Crystal & Space group & System & Theory & Remark & Result \\
\hline
orthorhombic Zr$_{3}$CoIr$_{2}$ZnAl$_{2}$ & #38 & - & r2SCAN meta-GGA & - & magnitude of C$_{Q}$(Ir) 753 MHz; highest zero-field quadrupole resonance frequency of the Ir nuclei 378 MHz \\
orthorhombic ScCoGe$_{2}$ & #55 & - & r2SCAN meta-GGA & - & Curie-Weiss temperature θ$_{CW}$ 40 K \\
rhombohedral Hf$_{2}$V$_{3}$Ir & #166 & 193Ir Mössbauer spectroscopy & r2SCAN meta-GGA & - & Mössbauer quadrupole splitting of iridium -0.71 mm/s; Ir-site V$_{zz}$ -4.64 ×10²¹ V/m²; Ir-site field-gradient asymmetry parameter 0.00 \\
orthorhombic V$_{12}$FeGe$_{3}$ & #47 & - & r2SCAN + spin-orbit coupling & - & anisotropy constant K 0.051 MJ/m³; anisotropy energy E$_{ani}$ 0.067 meV per magnetic atom \\
monoclinic NaAuP$_{2}$ & #15 & - & r2SCAN meta-GGA & - & magnitude of C$_{Q}$(Au) 939 MHz; highest zero-field quadrupole resonance frequency of the Au nuclei 470 MHz \\
hexagonal Hf$_{2}$Ti$_{3}$Ir & #194 & - & r2SCAN meta-GGA & - & spin stiffness D 154 meV Å²; exchange constant A 0.54 pJ/m \\
orthorhombic Fe$_{14}$IrZn & #65 & - & r2SCAN + spin-orbit coupling & - & μ$_{orb}$ of Ir (spins ∥ b) 0.063 μ_B; orbital magnetic moment of iridium with spins along c 0.067 μ_B \\
triclinic ordered Ba$_{1.5}$Sr$_{0.5}$CaWO$_{6}$ & #1 & n-type carriers & HSE06 + spin-orbit coupling & - & maximum S²σ/τ at 900 K 47 ×10¹⁰ W/(m K² s) \\
triclinic ZnGa$_{2}$SeS$_{3}$ & #1 & - & r2SCAN meta-GGA & - & m* (hole polaron) 0.95 m0 \\
monoclinic Sr$_{2}$V$_{2}$O$_{7}$ & #12 & W$_\text{V}$, optimal growth conditions for forming the defect & r2SCAN with HSE06 band edges & - & E$_{form}$ at the VBM (q = +1) -1.77 eV \\
monoclinic Sc$_{6}$AuIn$_{3}$ & #11 & 197Au Mössbauer spectroscopy & r2SCAN meta-GGA & - & Mössbauer quadrupole splitting of gold -2.11 mm/s; Au-site V$_{zz}$ -19.1 ×10²¹ V/m²; Au-site field-gradient asymmetry parameter 0.50 \\
monoclinic Sr$_{2}$AuGa & #11 & - & r2SCAN meta-GGA & - & Au-site V$_{zz}$ -37.3 ×10²¹ V/m²; Au-site field-gradient asymmetry parameter 0.33; magnitude of C$_{Q}$(Au) 493 MHz; highest zero-field quadrupole resonance frequency of the Au nuclei 251 MHz \\
tetragonal Ba$_{3}$Zn & #123 & - & r2SCAN meta-GGA & - & Zn-site V$_{zz}$ 1.18 ×10²¹ V/m²; Zn-site field-gradient asymmetry parameter 0.00; magnitude of C$_{Q}$(Zn) 3.50 MHz; highest zero-field quadrupole resonance frequency of the Zn nuclei 1.05 MHz \\
tetragonal ZnSnAs$_{2}$ & #115 & - & r2SCAN+rVV10 & - & vibrational Helmholtz energy A$_{vib}$ at 200 K 3 meV/atom \\
LiHSeO3 & P212121 & at 300 K & r2SCAN meta-GGA & - & intragrain lattice thermal conductivity along a for a grain size of 100 nm 1.4 W/m·K; κ$_{L}$ along b in a single 100 nm grain 1.9 W/m·K; c-axis κ$_{ph}$ within one 100 nm crystallite 1.3 W/m·K \\
Sc3OsC4 & Immm & 189Os Mössbauer spectrum & r2SCAN meta-GGA & - & Os IS (vs. 189Ir source) -0.05 mm/s; electric quadrupole interaction parameter eQV_zz for osmium 30.15 mm/s; Os-site V$_{zz}$ 42.3 ×10²¹ V/m²; Os-site field-gradient asymmetry parameter 0.21 \\
tetragonal Ca$_{5}$Ga$_{2}$Si & #140 & - & r2SCAN meta-GGA & - & Ga-site V$_{zz}$ -6.97 ×10²¹ V/m²; Ga-site field-gradient asymmetry parameter 0.31; magnitude of C$_{Q}$(Ga) 28.8 MHz; highest zero-field quadrupole resonance frequency of the Ga nuclei 14.6 MHz; Si-site V$_{zz}$ 0.07 ×10²¹ V/m²; Si-site field-gradient asymmetry parameter 0.00 \\
RbV2Br6 & C2/m & - & r2SCAN meta-GGA & - & bandwidth of spin-wave excitations 57 meV; spin stiffness D 39 meV Å²; exchange constant A 0.27 pJ/m \\
monoclinic Ca$_{2}$Ti$_{3}$O$_{8}$ & #12 & O$_\text{i}$ & r2SCAN with HSE06 band edges & further charges may be stable & triple donor level (2+/3+) above E$_{v}$ 0.88 eV \\
orthorhombic Cd$_{2}$SiAs$_{4}$ & #62 & O$_\text{As}$, Wyckoff position 4c at (0.1, 0.25, 0.96) & HSE06 hybrid DFT & - & transition level (−/+) above E$_{v}$ 0.30 eV; transition level (−/+) below E$_{c}$ 0.47 eV \\
tetragonal Tl$_{2}$HgGeSe$_{4}$ & #121 & - & r2SCAN+rVV10 & - & Tl-site field-gradient asymmetry parameter 0.26; Hg-site V$_{zz}$ -12.7 ×10²¹ V/m²; Hg-site field-gradient asymmetry parameter 0.00; magnitude of C$_{Q}$(Hg) 119 MHz; highest zero-field quadrupole resonance frequency of the Hg nuclei 59.6 MHz \\
MgO & Fm-3m & interstitial Cu & r2SCAN with HSE06 band edges & further charges may be stable & zero-phonon line energy E$_{ZPL}$ for capture of an electron by the defect with charge +2 5.33 eV; Franck–Condon shift for electron capture at charge +2 1.20 eV; mean energy of the phonons coupled to electron capture by a center of charge +2 80 meV; lower bound on the electron–phonon coupling strength (Huang–Rhys S) for electron capture at defect charge +2 14.9; classical CC-diagram barrier to nonradiative electron trapping by a defect of charge +2 3.57 eV; peak photon energy emitted if electron capture by the +2 charge state is radiative 4.13 eV \\
rhombohedral AgAuBi$_{6}$ & #148 & - & r2SCAN+rVV10 & - & Au-site V$_{zz}$ 11.8 ×10²¹ V/m²; Au-site field-gradient asymmetry parameter 0.00; magnitude of C$_{Q}$(Au) 156 MHz; highest zero-field quadrupole resonance frequency of the Au nuclei 78.2 MHz \\
orthorhombic Ag$_{2}$SiO$_{3}$ & #19 & Vac$_\text{O}$, 4a site (0.1, 0.94, 0.96), in equilibrium with the host's decomposition products & r2SCAN with HSE06 band edges & further charges may be stable & E$_{form}$ at the VBM (q = +2) 1.24 eV; E$_{form}$ at the VBM (q = +1) 2.87 eV \\